Simulation summary

According to r²SCAN, the (100) surface plane of CaB₄ (P4/mbm) has a surface energy of 2.14 J/m2.